capacitor at V = 0 (film: wurtzite GaN (0001), both electrodes: NbN (111) with Nb termination), 8 cation planes thick, rock-salt NbN strained to fit the film, single domain by LDA on r2SCAN+rVV10 geometries (remark: the same calculation in HSE06 missed its lab check; an interface reacted; a band edge is near the Fermi level in r2SCAN+rVV10, so carriers may spill into the film; in GaN, electron barriers came out too high and hole barriers too low) → n-type Schottky barrier with polarisation pointing away from the interface 0.52 eV, EC − EF at the interface that the polarisation points towards -0.03 eV, hole injection barrier at the electrode from which the polarization points away 1.47 eV, depth of the valence-band maximum below the electrode Fermi level (P toward the interface) 2.02 eV
surface reaction Si3H8* + Br* → SiH3SiH2SiH2* + HBr* on the Si-terminated (111) surface of C54 TiSi2 by harmonic transition-state theory on rev-vdW-DF2 (remark: this method missed its lab check on barriers) → log10 of the site-normalized forward rate constant in s⁻¹ at unit coverages, 200 °C 1.7, log10 of the site-normalized forward rate constant in s⁻¹ at unit coverages, 300 °C 3.7, log10 of the site-normalized forward rate constant in s⁻¹ at unit coverages, 400 °C 5.1, common logarithm of the rate constant of the back reaction in s⁻¹ per site, at 300 °C and unit coverages 9.9
reaction Ti(N(CH3)2)3(Cp)* → Ti(N(CH3)2)3* + (Cp)* on Al-terminated γ-TiAl(110) by rev-vdW-DF2 (remark: this method missed its lab check; no saddle, and the path may rise further) → ΔE_max of the proposed path vs. adsorbed reactant 0.65 eV, Ea,app along the proposed path (gas-phase reactant as reference) -0.40 eV
amorphous InGaZnO4 generated with a cooling rate of 270 K/ps, O atom (neighbours Ga at 1.84 Å (which has 4 O), Zn at 1.96 Å (4 O), In at 2.15 Å (4 O); 2.68 Å from the defect) at an O vacancy (charge +1; the missing O was bonded to 2 In and 1 Ga; nearest metals In at 1.1 Å, In at 2.4 Å, Ga at 2.9 Å, Ga at 3.3 Å and Zn at 3.7 Å) by r²SCAN (remark: a learned potential made the glass; the structure isn't a minimum in HSE06; this form is never the stable one in HSE06) → Ns↑ − Ns↓ in the atom's PAW sphere 0.009 electrons, l = 1 projected spin population in the atom's PAW augmentation sphere 0.064 electrons
wurtzite ZnO (11-20) slab model (space group P63mc, 10 cation layers, no substrate), with 1 NH3 taken up on each face per 29 Å² cell by r2SCAN on r2SCAN+rVV10 geometries (remark: not checked against measurements; sensitive to the arrangement of H) → abs. face-to-face vacuum-level offset 0.00 eV
Na + Ga system (two neutral atoms in free space), lowest electronic state found, the interaction energy over the bare nuclei's repulsion by scalar-relativistic r2SCAN (remark: not checked against measurements) → screening function at r = 0.45 Å 0.0849, screening function at r = 0.5 Å 0.0695, screening function at r = 0.6 Å 0.0483, screening function at r = 0.7 Å 0.0346, screening function at r = 0.8 Å 0.0239, screening function at r = 0.9 Å 0.0162
Si adatom on the C49-type ZrSi2(021) surface terminated by Si atoms, ideal cut by RPBE (remark: not checked against measurements; another, rearranged cut of this plane is lower; this ideal face wouldn't be stable in equilibrium) → effective formation energy at 300 °C relative to the stoichiometric bulk crystal -0.47 eV
the reaction CH3CH2CH2* → CH3CH2CH* + H* on N-terminated ε-TaN(10-11) by optB88-vdW//rev-vdW-DF2 (remark: not checked against measurements) → ΔE of reaction with adsorbates at infinite separation -0.55 eV